DFT results

Task: estimate the r²SCAN-D4//PBE0-D3(BJ) result for the gas-phase reaction ZrCl4(PMe3) → ZrCl4 + PMe3 (remark: not checked against measurements).
Answer: reaction enthalpy for bond cleavage at 298 K 96.2 kJ mol⁻¹

Q: What does ωB97M-V//PBE0-D3(BJ) give for the gas-phase reaction W(SiMe3)Cl5 → WCl5 + SiMe3 (remark: not checked against measurements; spin-orbit coupling is treated only roughly)?
A: The reaction enthalpy for bond cleavage at 298 K is 143.8 kJ mol⁻¹, the Gibbs free energy of reaction at 298 K and 1 bar is 93 kJ mol⁻¹, the Gibbs free energy of reaction at 500 K and 1 bar is 56 kJ mol⁻¹ and the Gibbs free energy of reaction at 700 K and 1 bar is 20 kJ mol⁻¹.

Q: What does PBE0-D3(BJ) give for the gas-phase reaction GeMe3F → GeMe2F + Me?
A: The reaction enthalpy for bond cleavage at 298 K is 332.5 kJ mol⁻¹ and the ΔS_rxn at 298 K and 1 bar is 170 J/(mol K).

Task: estimate the ωB97M-V//PBE0-D3(BJ) result for the gas-phase reaction Ru(MeCp)(dmpd) → Ru(MeCp) + dmpd (dmpd: 2,4-dimethylpentadienyl) (remark: not checked against measurements; unsure, as CCSD(T) disagrees).
Answer: reaction enthalpy for bond cleavage at 298 K 501.9 kJ mol⁻¹, Gibbs free energy of reaction at 298 K and 1 bar 435 kJ mol⁻¹, Gibbs free energy of reaction at 500 K and 1 bar 389 kJ mol⁻¹ and Gibbs free energy of reaction at 700 K and 1 bar 344 kJ mol⁻¹

Task: estimate the PBE0-D3(BJ) result for the gas-phase reaction Al(Me-amd)3 → Al(Me-amd)2 + Me-amd (Me-amd: N,N'-dimethylacetamidinato) (remark: not checked against measurements).
Answer: reaction enthalpy for bond cleavage at 298 K 440.0 kJ mol⁻¹ and ΔS_rxn at 298 K and 1 bar 195 J/(mol K)

Q: What does PBE0-D3(BJ) give for the gas-phase reaction AgBr → Ag + Br?
A: The reaction enthalpy for bond cleavage at 298 K is 269.3 kJ mol⁻¹ and the ΔS_rxn at 298 K and 1 bar is 91 J/(mol K).

Q: What does ωB97M(2)//PBE0-D3(BJ) give for the gas-phase reaction MoOF4 → MoF4 + O (remark: not checked against measurements)?
A: The reaction enthalpy for bond cleavage at 298 K is 595.4 kJ mol⁻¹.

Task: estimate the PBE0-D3(BJ) result for the gas-phase reaction ZrCl3(NiPr2) → ZrCl3 + NiPr2 (remark: not checked against measurements).
Answer: reaction enthalpy for bond cleavage at 298 K 374.4 kJ mol⁻¹ and ΔS_rxn at 298 K and 1 bar 197 J/(mol K)

Task: estimate the ωB97M(2)//PBE0-D3(BJ) result for the gas-phase reaction ZnHF → ZnF + H.
Answer: reaction enthalpy for bond cleavage at 298 K 340.9 kJ mol⁻¹

Task: estimate the ωB97M-V//PBE0-D3(BJ) result for the gas-phase reaction Zr(NMe2)3(NiPr2) → Zr(NMe2)3 + NiPr2 (remark: not checked against measurements).
Answer: reaction enthalpy for bond cleavage at 298 K 374.2 kJ mol⁻¹, Gibbs free energy of reaction at 298 K and 1 bar 314 kJ mol⁻¹, Gibbs free energy of reaction at 500 K and 1 bar 272 kJ mol⁻¹ and Gibbs free energy of reaction at 700 K and 1 bar 230 kJ mol⁻¹

Task: estimate the ωB97M(2)//PBE0-D3(BJ) result for the gas-phase reaction WOI4 → WOI3 + I.
Answer: reaction enthalpy for bond cleavage at 298 K 123.0 kJ mol⁻¹

Q: What does PBE0-D3(BJ) give for the gas-phase reaction Pt(C2H4)(CO)3 → Pt(C2H4)(CO)2 + CO (remark: not checked against measurements)?
A: The reaction enthalpy for bond cleavage at 298 K is 20.6 kJ mol⁻¹ and the ΔS_rxn at 298 K and 1 bar is 127 J/(mol K).